Simulation summary

compound & space group & system & method & remark & result \\
\hline
Ta & Im-3m & interstitial S, most stable site, S next to 6 Ta, S taken from H2S with release of H2 & RPBE on rescaled r2SCAN geometries & not checked against measurements & solution energy (without zero-point energy) 0.28 eV; solution energy (with zero-point energy from r2SCAN) 0.23 eV \\
α-cristobalite SiO2(101) with 4.9 single silanols per nm² & - & reaction O-Y(MeCp)2* + O3 → O-Y(MeCp)(MeCpO3)* (oxidant's insertion; following O-H* + Y(MeCp)3 → O-Y(MeCp)2* + MeCpH; the grafted Y is bonded to one O and one OH of the surface), 1.63 nm² cell & RPBE//r2SCAN+rVV10 & not checked against measurements; an electron probably moves on adsorption; its electronic state is in doubt; one determinant describes ozone poorly; the surface has already gained unpaired spins & activation barrier (from the adsorbed state) 0.42 eV \\
ordered Mg0.25Zn0.75Se & P-43m, cubic & tantalum interstitial, ordered phase of the alloy & DD-RSH-CAM & this charge state isn't settled & distance from the Ta atom to its nearest neighbour, Se (charge +5) 2.40 Å; distance from the Ta atom to its nearest neighbour, Se (charge +3) 2.67 Å; distance from the Ta atom to its nearest neighbour, Se (charge +2) 2.75 Å; distance from the Ta atom to its nearest neighbour, Zn (charge +1) 2.55 Å; distance from the Ta atom to its nearest neighbour, Se (charge -1) 2.57 Å \\
amorphous Ga-Zn oxide (Ga:Zn = 2:1) & - & Ga atom (with a share of the trapped electrons; neighbours O at 1.84, 1.86 and 2.03 Å; nearest metal Ga at 2.37 Å; 1.58 Å from the defect) at an O vacancy (charge 0; the missing O was bonded to 3 Ga; nearest metals Ga at 1.6 Å, Ga at 1.7 Å, Zn at 3.4 Å, Zn at 3.4 Å and Ga at 3.5 Å) & LAK ΔSCF on r2SCAN geometries & not checked against measurements; a learned potential made the glass; includes a lasting rearrangement of the glass & core-level Ga 2p binding-energy shift (relative to its element's mean in the defect-free film) -0.28 eV \\